Simulation summary

## intermetallic Ti4V3 (space group P2_1/m, #11)
r2SCAN results
transport spin polarisation P_t (negative for minority spin): 0.00 %
smallest principal plasma frequency: 2.10 eV
maximum plasma frequency over all directions: 2.56 eV
resistivity–MFP product: 20.1 10⁻¹⁶ Ω m²
ρλ figure of merit along the optimum axis: 17.9 10⁻¹⁶ Ω m²
highest ρλ among the transport axes: 22.5 10⁻¹⁶ Ω m²

## potassium tin arsenide (KSnAs) (space group P6_3mc, #186)
r2SCAN results
static relative permittivity: 11.4

## aluminum vanadium oxide (Al2VO5) (space group Cmcm, #63)
HSE06 results
calculated energy band gap: 2.24 eV

## holmium rhodium germanide (HoRh3Ge7) (space group R-3c, #167)
r²SCAN+rVV10 results
remark: 4f levels left out
calculated energy band gap: 0.00 eV